Calculated properties

| Formula | Case | Method | Remark | Result |
|---|---|---|---|---|
| N at the symmetric [1-100] tilt grain boundary with (11-22) boundary plane in hcp Ru | solute coverage of one atom per 0.95 nm² | r²SCAN | this method missed its lab check | min E_seg vs. interstitial solute in bulk Ru (E_seg < 0: segregation favored) -0.66 eV |
| O at the Ru/TiN coincidence phase boundary, (0001) plane of Ru against the N-terminated (111) plane of TiN | substitution at the most compressed Ru site, coverage one solute per 1.01 nm², 16 and 13 surface cells matched, relative rotation 13.9°, TiN strained 0.3% and 0.3% | r²SCAN | not checked against measurements; an idealized interface, with no sites tried inside the TiN | E_seg relative to an interstitial site in bulk Ru (negative if bound) -1.63 eV |
| N at the coincidence interface of Ru(0001) with β-Si3N4(0001) | one solute atom per 1.58 nm², matched at 25:3 surface cells, rotated by 30°, Si3N4 strained by 2.6% and 2.6% | r²SCAN | not checked against measurements; an idealized interface, with no sites tried inside the Si3N4 | min E_seg vs. interstitial solute in bulk Ru (E_seg < 0: segregation favored) -2.43 eV |
| N at the coincidence interface of Ru(0001) with two sheets of graphene | a single solute atom per 0.82 nm², 13:16 in-plane cell ratio, misoriented by 13.9°, graphene strained -1%/-1% | r2SCAN+rVV10 | not checked against measurements; an idealized interface, with no sites tried inside the graphene | min E_seg vs. interstitial solute in bulk Ru (E_seg < 0: segregation favored) -1.83 eV |